Calculated properties

1. HgAl₂O₄ (space group No. 227): r²SCAN+rVV10 CBM effective mass 0.27 m_e
2. TaW7 (space group Im-3m), (110) surface: DFT (r2SCAN) adsorption energy of H₂O calculated with the r²SCAN functional -0.87 eV, adsorption energy of NH₃ calculated with the r²SCAN functional -1.22 eV, r²SCAN relative adsorption energy ΔΔE_ads(H₂O − NH₃) 0.35 eV
3. kesterite-type Ag₂ZnGeS₄: an optimally tuned hybrid (PBE-based) tuned percentage of short-range HF exchange 27.3 %, quadratic spread of the Wannier function used to tune the functional 2.17 Å²
4. ordered SrSn₀.₅Si₀.₅N₂ (space group No. 82): DFT (r2SCAN) compression modulus 113 GPa
5. Li₈TaO₆ (space group No. 2), (001) slab: DFT (r2SCAN) surface energy 0.10 J m-2
6. Sc3AuZn2N (space group Fd-3m): DFT (r2SCAN) magnetic moment per atom 0.00 μB/atom
7. TeSO5 (space group P-1), O vacancy: the study of a defect in DD-RSH-CAM (in r²SCAN+rVV10's lattice) distance of the deepest charge transition level from the closer band edge, calculated with DD-RSH-CAM 3.12 eV, DD-RSH-CAM depth of the anion-vacancy donor level below the CBM 3.12 eV
8. GeAs₂Te₅ (space group No. 62): r²SCAN+rVV10 G 6 GPa, tensile modulus 15 GPa
9. CsAs₂S₃ (space group No. 59): DFT (r2SCAN) V/N 33.0 Å³/atom
10. In8As7NS32 (space group P-4), (201) surface: r²SCAN+rVV10 (remark: may be polar) surface energy 0.40 J m-2
11. TlAgMg₂₃Cd₇O₃₂ (space group No. 8): r²SCANh magnetic moment per atom 0.00 μB/atom
12. KCu₂TaS₄ (space group No. 40): DFT (r2SCAN) magnetic moment per atom 0.00 μB/atom